## (111) face of TiN with NH filling all positions of the missing next nitrogen layer, surface N atom (bonded to 2 H and 3 Ti; donating 2 H bonds to O; 0.1 Å above the adsorbate-free surface's top heavy atom) beside reacted MeSO3H (split into CH3O3S (with no bond to the surface) and H (on N)), adsorbed at a surface density of 1.08 × 10¹⁴ per cm²
r2SCAN ΔSCF on r2SCAN+rVV10 geometries results
remark: its lab check passed, but had no case like this; an idealized termination; other products may be lower
N 1s BE (vs. EF, one-point calibration to experiment): 397.69 eV
ΔEB(N 1s) relative to the substrate line: 0.47 eV
N 1s initial-state shift vs. the substrate line: -0.62 eV
N 1s XPS shift due to final-state effects, measured from the substrate's own peak: 1.09 eV

## clean (-111) face of HfO2 in the monoclinic phase, N atom (bonded to 2 C and Zr; one of 2 alike) of intact adsorbed Zr(NMe2)4, adsorbed at a surface density of 0.76 × 10¹⁴ per cm²
r2SCAN ΔSCF on r2SCAN+rVV10 geometries results
remark: its lab check passed, but had no case like this
N 1s BE (vs. E_vac of the adsorbate-free surface, one-point calibration to experiment): 402.43 eV